formula, symmetry, case, functional, remark, net spin within the atom's Voronoi cell [electrons]
diamond cubic silicon, Fd3̄m, "divacancy, charge -1, spin 1/2, about Cs symmetry, nucleus: Si with 4 Si at 2.36 to 2.40 Å, 4.32 Å from the atom with the most spin, mean of 2 alike", r²SCAN on HSE06 geometries, the ground state is unsure; may not be the lowest state of this charge; may be spin-contaminated; not the lowest state that a search found, 0.041
3C-SiC, F-43m, "O on C's site next to a vacancy of C, 3C polytype, charge +1, spin 1/2, about Cs symmetry, nucleus: Si with 2 C at 2.02 Å and 3 Si at 2.35 to 2.63 Å, 2.63 Å from the atom with the most spin", DD-PBE0 on HSE06 geometries, -, 0.105
monoclinic hafnia, -, "O-site vacancy next to a H interstitial defect, charge -2, spin 1/2, on the O site with 4 Hf at a mean 2.20 Å, about C1 symmetry, nucleus: O with 4 Hf at 2.11 to 2.27 Å, 2.27 Å from the atom with the most spin", r²SCAN on HSE06 geometries, -, 0.039